Simulation summary

## tetragonal ScTiPt<sub>4</sub>Al<sub>2</sub> in P4/mmm, same cell size and shape as ScTiNi<sub>4</sub>Al<sub>2</sub>
HSE06 results
remark: without LO-TO splitting
highest-frequency Γ mode without LO–TO splitting: 419 cm^-1